1. cubic Sr2FeNiO6 (Fm-3m), Mn_Fe, 1 of 4 replaced: r2SCAN meta-GGA density of states N(E) averaged over approximately EF ± 0.4 eV 0.552 states/eV per atom, largest atomic spin magnetic moment 2.905 Bohr magnetons
2. orthorhombic Sc4IrAl3 (Pmmm), Sc_Ir^0, 32-site supercell: HISS density of states N(E) averaged over approximately EF ± 0.4 eV 0.336 states/eV per atom
3. tetragonal ordered ZrSe0.75S0.25 (I4mm): DFT (PBEsol) density of states N(E) averaged over approximately EF ± 0.4 eV 0.603 states/eV per atom
4. orthorhombic NbMoCo2Si2 (Pmn21): r2SCAN meta-GGA density of states N(E) averaged over approximately EF ± 0.4 eV 0.569 states/eV per atom, mixing enthalpy with respect to Pnma NbCoSi and Pnma MoCoSi -5.751 meV per atom
5. rhombohedral Mo3Se3I (R-3), Mo_i^0, 28-site supercell: HSE06 hybrid DFT (remark: doubtful: the average over energy may be far from the value at the Fermi level itself, and can even change the other way) density of states N(E) averaged over approximately EF ± 0.4 eV 0.153 states/eV per atom
6. Y8Ge3SbTe4 (R-3m), neutral N interstitial, 32-atom cell: r2SCAN meta-GGA density of states N(E) averaged over approximately EF ± 0.4 eV 0.158 states/eV per atom
7. hexagonal Sc10Sn3Sb3 (P-62m), V_Sb^0, 32-site supercell: r2SCAN meta-GGA density of states N(E) averaged over approximately EF ± 0.4 eV 0.865 states/eV per atom
8. tetragonal ordered SrCu2Sn0.5Ge1.5 (P-4m2), Cu_Sn^0, 40-site supercell: HSE06 hybrid DFT density of states N(E) averaged over approximately EF ± 0.4 eV 0.344 states/eV per atom
9. TiIrP (Pnma), neutral P-on-Ti antisite, 24-atom cell: PBEsol+U density of states N(E) averaged over approximately EF ± 0.4 eV 0.376 states/eV per atom
10. cubic In3S4 (Fd-3m), Ni_In (4-fold site), 16.7% Ni substitution: DFT-LDA (remark: doubtful: the run may have ended in a false, metastable or unconverged electronic or spin state) density of states N(E) averaged over approximately EF ± 0.4 eV 0.386 states/eV per atom, total spin moment ms of the cell 0.000 Bohr magnetons, largest atomic spin magnetic moment 0.000 Bohr magnetons
11. Ni2Se3 (R-3c): vdW-DF-cx density of states N(E) averaged over approximately EF ± 0.4 eV 0.614 states/eV per atom
12. Y2Pt2Pd4B (I4/mmm), neutral Pd vacancy, 36-atom cell: HSE06 hybrid DFT density of states N(E) averaged over approximately EF ± 0.4 eV 0.277 states/eV per atom
13. hexagonal Y3Rh9Sn3Si2 (P-62m): r2SCAN+SOC density of states N(E) averaged over approximately EF ± 0.4 eV 0.272 states/eV per atom
14. trigonal Ru5Ir3AgCu (P3m1): OFR2 density of states N(E) averaged over approximately EF ± 0.4 eV 0.998 states/eV per atom, spin polarization P close to the Fermi level 0.74 %, largest atomic spin magnetic moment 0.716 Bohr magnetons
15. orthorhombic TaV2Ge6 (C222), Hf_V, 1 of 8 replaced: DFT (PBEsol) density of states N(E) averaged over approximately EF ± 0.4 eV 0.436 states/eV per atom
16. Au (Im-3m), Sc substituting for Au, 1 in 32: r2SCAN+SOC density of states N(E) averaged over approximately EF ± 0.4 eV 0.274 states/eV per atom
17. cubic ZrV4W (F-43m), Zr_W^0, 24-site supercell: HSE06 hybrid DFT density of states N(E) averaged over approximately EF ± 0.4 eV 0.995 states/eV per atom
18. rhombohedral IrPd3Al4 (R3), V_Al^0 (next to 6 Al, 1 Ir and 6 Pd), 32-site supercell: BEEF-vdW density of states N(E) averaged over approximately EF ± 0.4 eV 0.398 states/eV per atom
19. tetragonal SrPd3Si (P4/nmm), V_Sr^0, 40-site supercell: r2SCAN+SOC density of states N(E) averaged over approximately EF ± 0.4 eV 0.400 states/eV per atom
20. orthorhombic Sc4BiSe3 (Fmmm): r2SCAN meta-GGA density of states N(E) averaged over approximately EF ± 0.4 eV 0.583 states/eV per atom
21. Ba5As2 (P-1), neutral Ba vacancy (3-fold site), 28-atom cell: r2SCAN meta-GGA density of states N(E) averaged over approximately EF ± 0.4 eV 0.818 states/eV per atom
22. trigonal TaWSe2Te2 (P3m1), Cl_Se (site 2 of 4), 1 of 12 replaced: TM density of states N(E) averaged over approximately EF ± 0.4 eV 0.403 states/eV per atom
23. InGa3N2Sb2 (R3m), neutral Sb-on-In antisite, 32-atom cell: DFT (PBEsol) density of states N(E) averaged over approximately EF ± 0.4 eV 0.264 states/eV per atom
24. monoclinic Ta2Mo6Se15Cl (Cm): r2SCAN+D3(BJ) density of states N(E) averaged over approximately EF ± 0.4 eV 0.367 states/eV per atom
25. beta-MgAgSb (P4/nmm): HISS density of states N(E) averaged over approximately EF ± 0.4 eV 0.092 states/eV per atom
26. hexagonal LaPdGa (P-62m): HISS density of states N(E) averaged over approximately EF ± 0.4 eV 0.481 states/eV per atom
27. cubic Rh2CuGe (Fm-3m), V_Ge^0, 32-site supercell: TPSS density of states N(E) averaged over approximately EF ± 0.4 eV 0.798 states/eV per atom
28. infinite-layer SrCuO2 (P4/mmm), Rh_Sr, 1 of 8 replaced: DFT (PBEsol) density of states N(E) averaged over approximately EF ± 0.4 eV 0.311 states/eV per atom
29. Au3Cu (Pm-3m): r2SCAN+SOC density of states N(E) averaged over approximately EF ± 0.4 eV 0.296 states/eV per atom
30. SrCaIr2In8 (Pmm2): vdW-DF2 density of states N(E) averaged over approximately EF ± 0.4 eV 0.396 states/eV per atom, mixing enthalpy with respect to Pmma SrIrIn4 and Pmma CaIrIn4 0.889 meV per atom
31. monoclinic Ru5Rh7 (P2/m), V_Rh^0 (next to 10 Rh and 2 Ru), 24-site supercell: HISS density of states N(E) averaged over approximately EF ± 0.4 eV 0.774 states/eV per atom
32. HfVPd3Te10 (P1), neutral Te vacancy (site 9 of 10), 30-atom cell: r2SCAN meta-GGA density of states N(E) averaged over approximately EF ± 0.4 eV 0.473 states/eV per atom, spin polarization P close to the Fermi level 13.36 %, total spin moment ms of the cell 2.141 Bohr magnetons, largest atomic spin magnetic moment 1.517 Bohr magnetons